r2SCAN+rVV10 predicts that an M-phase (P21/c) ZrO2 (101) film with 3 layers of metal ions and vacuum on both sides (nothing adsorbed on either face) (remark: the same calculation in HSE06 missed its lab check; it may have no barrier to the lower form; only metastable; the k-mesh can miss a band edge) has an IP (bulk VBM, average of both sides) of 7.56 eV.

one-shot HSE06 on r2SCAN+rVV10 orbitals and geometries gives a vacuum-separated HfO2 (001) slab containing 4 cation planes and constructed from the tetragonal structure (space group P42/nmc) (both surfaces with 2 × (2 F in place of one O) per 25 Å² cell each, indexed to a 3.6 Å × 3.6 Å × 5.2 Å cell) (remark: not checked against measurements; the film left that phase as it relaxed, and what it became depends on the search; the k-mesh can miss a band edge) a VBM depth below the mean vacuum level of the two faces of 9.36 eV, an average electron affinity (EA) of the top and bottom surfaces of 2.79 eV and a calculated band gap Eg (counting any surface states) of 6.57 eV.

one-shot HSE06 on r2SCAN+rVV10 orbitals and geometries predicts that a free-standing (010) film of 8 cation layers cut from monoclinic (P21/c) Hf0.5Zr0.5O2 (Hf and Zr in alternate planes, bare) (remark: not checked against measurements; the k-mesh can miss a band edge) has an ionization energy of the surface with the higher vacuum level of 8.94 eV, an ionization energy of the surface with the lower vacuum level of 8.91 eV, an electron affinity Eea of the termination with the higher vacuum energy of 3.69 eV, an electron affinity χ at the face with the lower vacuum level of 3.66 eV and a calculated band gap Eg (counting any surface states) of 5.25 eV.